Simulation summary

Crystal  System  Method  Remark  Result
a-In–Ga–Zn–O with cation ratio In:Ga:Zn = 1:1:4  O atom (bonded to 1 In, 1 Ga and 2 Zn; 3.34 Å from the defect) at interstitial H (charge +1; as a hydroxyl; nearest metals Ga at 2.4 Å, Zn at 2.6 Å, In at 2.6 Å, Ga at 3.1 Å and Ga at 3.5 Å)  HSE06 on r²SCAN geometries  such values missed their lab check; a learned potential made the glass; the sign means little, as η is near 1  quadrupole coupling C_Q of ¹⁷O 1.88 MHz
amorphous-phase ZrSiO4  reaction Si-O + H2O → Si-OH + H-O of one molecule with one Si-O bond, one representative 1.58 Å Si–O bond in a 140° Si–O–Zr linkage, with 4 O ligands on the attacked Si and 1 Si and 1 Zr on the leaving O  r²SCAN+rVV10  barely checked against measurements; a learned potential made the glass; other bonds change too; probably about 0.2 eV too low, to judge by coupled cluster on molecules; the search is unsure in glasses with a metal; the attacked bond doesn't fully break  transition-state energy (relative to the free gas and the empty glass) 1.06 eV
the gas-phase reaction CH2Br2 → CH2Br + Br  -  a collision-limit estimate on ωB97M(2)//PBE0-D3(BJ)  not checked against measurements  log10 of an upper bound on the high-pressure rate constant in s⁻¹ (200 °C) -12.9; log10 of an upper bound on the high-pressure rate constant in s⁻¹ (300 °C) -7.7; log10 of an upper bound on the high-pressure rate constant in s⁻¹ (400 °C) -4.0
isolated Mo atom adsorbed on the clean α-Al2O3(0001) surface  unreacted with the surface  rev-vdW-DF2  the same calculation in r2SCAN+rVV10 missed its lab check  binding energy against the free atom (positive if bound) 1.58 eV